Simulation summary

- amorphous Ga-Zn oxide (Ga:Zn = 1:1), O atom (bonded to 2 Ga and 1 Zn; 3.28 Å from the defect) at an O vacancy (charge +2; the missing O was bonded to 2 Ga and 1 Zn; nearest metals Zn at 2.7 Å, Ga at 2.7 Å, Ga at 3.1 Å, Zn at 3.7 Å and Ga at 3.8 Å): LAK on r2SCAN geometries (remark: such values missed their lab check; a learned potential made the glass) quadrupole coupling C_Q of ¹⁷O 5.21 MHz
- otherwise H-covered Si(001)-2×1 with rebonded SB steps, reaction PH3(g) → PH2* + H* (dissociative adsorption) at the two atoms of the upper terrace's last dimer (bare Si and bare Si), 4.73 nm² cell: RPBE//r2SCAN+rVV10 (remark: r2SCAN+rVV10 missed its lab check on barriers) activation barrier (from the adsorbed state) 0.52 eV, transition-state energy (relative to the separated reactants) 0.00 eV, reverse barrier 1.87 eV
- In$_3$AlAs$_4$ in P-43m, Ni$_{Al}$, ordered compound, μ$_i$ set to the pure elements: r2SCAN+rVV10 with HSE06 band edges (remark: not checked against measurements) formation energy with Fermi level in mid gap 2.22 eV, most stable charge with Fermi level in mid gap 0.00 e
- a-Al$_2$O$_3$ with an OH site density of 7.2 sites/nm², Mo(CO)6 adsorbed on a full inhibitor layer of acetylacetone (enol) (bound by Hacac + OH* → C5H7O2* + H2O; 3.6 per nm²), 1.11 nm² slab cell, gas phase at 10 Pa: transition-state theory on HSE06-D3(BJ)//r2SCAN+rVV10 (remark: not checked against measurements; one patch of a glass that a learned potential made; the slab has a lower form; with estimated vibrations) log10 of the equilibrium fractional coverage by the intact molecule, ignoring reactions (250 °C) -8.5
- a-InGaO (In:Ga = 2:1), O atom (bonded to 3 In; 2.70 Å from the defect) at an O vacancy holding one H (charge +1; as H on metal; the missing O was bonded to 2 In and 1 Ga; nearest metals In at 2.0 Å, In at 2.1 Å, Ga at 2.8 Å, In at 3.1 Å and Ga at 3.2 Å): LAK on r2SCAN geometries (remark: such values missed their lab check; a learned potential made the glass; includes a lasting rearrangement of the glass) quadrupole coupling C_Q of ¹⁷O 4.83 MHz
- reaction MoO$_2$F$_2$(g) + e⁻ → MoOF$_2$⁺(g) + O(g) + 2e⁻: CCSD(T)//ωB97X-D3(BJ) (remark: not checked against measurements; some of this molecule's thresholds have a large triples correction) thermochemical threshold energy at 0 K 15.97 eV
- ZnO, P$_{Zn}$, charge +3, atom: Zn with 4 O at 1.92 to 2.26 Å, 3.3 Å from the defect: HSE06 ΔSCF on r2SCAN geometries (remark: such values missed their lab check, which had only other elements) core-level Zn 2p binding-energy shift (relative to the perfect crystal) 1.66 eV
- MnP-type PdGe, r2SCAN-relaxed structure, b < a < c: PBEsol + Boltzmann transport with a constant mean free path (remark: the same calculation in r2SCAN missed its lab check) apparent carrier density from the size of the mean Hall coefficient at 295 K 5.24 ×10²² cm⁻³, Hall mobility at 295 K per nm of mean free path 0.778 cm²/(V s)
- 2D In$_2$S$_3$ monolayer of the α-In$_2$Se$_3$ structure type, at -1% biaxial strain, in a form with sixfold metals and the middle anion moved towards a lower metal, on the polar form's lattice: PBEsol (remark: not checked against measurements) energy relative to the polar form -55.65 meV per 5-atom cell
- the gas-phase protolysis NbF5 + (CH3)3CNH2 → Nb((CH3)3CNH)F4 + HF: ωB97M-V//ωB97X-D3(BJ) (remark: this method missed its lab check on transition metals' reaction enthalpies) reaction enthalpy at 298 K 46.2 kJ/mol, Gibbs energy of reaction at 100 °C and 1 bar 53.8 kJ/mol, Gibbs energy of reaction at 200 °C and 1 bar 56.2 kJ/mol, Gibbs energy of reaction at 300 °C and 1 bar 58.6 kJ/mol, Gibbs energy of reaction at 400 °C and 1 bar 60.9 kJ/mol
- reaction [Co(H$_2$O)$_6$]³⁺ + HPO$_4$²⁻ ⇌ [Co(HPO$_4$)(H$_2$O)$_5$]⁺ + H$_2$O in aqueous solution, ligand, in any protonation state: phosphate: r2SCAN-D4/SMD//B3LYP-D4 with no outer waters (remark: the same calculation in ωB97M-V/SMD missed its lab check; the method's mean absolute error on like measurements is 8.8 log units) log10 of the binding constant at 25 °C 29.0
- surface reaction Al(N(CH$_3$)$_2$)(Me-amd)(ads) → Al(Me-amd)(ads) + N(CH$_3$)$_2$(ads) on RhAl(110) (Al/Rh termination), Me-amd: N,N'-dimethylacetamidinate: harmonic transition-state theory on rev-vdW-DF2 (remark: this method missed its lab check on barriers) log10 of the forward rate constant in s⁻¹ (200 °C) 4.5, log10 of the forward rate constant in s⁻¹ (300 °C) 6.0, log10 of the forward rate constant in s⁻¹ (400 °C) 7.1, log10 of the backward rate constant in s⁻¹ (300 °C, per site at unit coverages) 8.9
- gas-phase reaction chd → cyclo[CH2CHCHCHCHCH] + H, chd: 1,3-cyclohexadiene: rev-vdW-DF2//PBE0-D3(BJ) reaction enthalpy at 298 K 301.9 kJ/mol
- an isolated pair of neutral Rb and Ru atoms, lowest electronic state found: scalar-relativistic r2SCAN highest occupied orbital energy (0.3 Å apart) -2.31 eV, highest occupied orbital energy (0.35 Å apart) -2.35 eV, highest occupied orbital energy (0.4 Å apart) -3.33 eV, highest occupied orbital energy (0.45 Å apart) -2.40 eV, highest occupied orbital energy (0.5 Å apart) -2.57 eV, highest occupied orbital energy (0.6 Å apart) -3.10 eV
- dissociative attachment of a free electron to CoCl$_2$(OH) (gas phase, products CoCl(OH)⁻ and Cl): PBE0-D3(BJ)//ωB97X-D3(BJ) (remark: not checked against measurements) thermochemical threshold energy at 0 K 0.35 eV
- gaseous NiCl2(SMe2)⁺, doublet, cation of: dichloro(dimethyl sulfide)nickel: PBE0-D3(BJ)//ωB97X-D3(BJ) (remark: a ground state's spin is unsure) electronic energy of the quartet relative to the doublet 0.25 eV